Simulation summary

tetragonal YZnGa3 (space group I4mm), (100) facet, 10.4 Å thick film by hybrid DFT (HSE06) -> D(E) averaged from about 0.2 eV below to about 0.2 eV above E_F 0.220 states/eV per atom